DFT results

1. GaPt₂CaGe (No. 129): DFT (r2SCAN) hyperbolic window width 0.00 eV, average interband ε₂ between 800 and 2500 nm 37
2. Mn3FeAs4 (P2/m): DFT (r2SCAN) Mn 3d orbital occupancy per atom 5.6, E_F-referenced center of mass of the occupied Mn 3d partial DOS -3.36 eV, Fe 3d orbital occupancy per atom 6.7, E_F-referenced center of mass of the occupied Fe 3d partial DOS -2.86 eV, As 4s orbital occupancy per atom 1.8, E_F-referenced center of mass of the occupied As 4s partial DOS -11.53 eV
3. Ag₂MgCa₈ (No. 71): DFT (r2SCAN) NN Ca–Ag separation 3.06 Å, NN Ca–Mg separation 3.38 Å
4. NiCuPbF₆ (No. 163): hybrid DFT (HSE06) theoretical direct band gap 4.03 eV, theoretical band gap including spin-orbit coupling 4.02 eV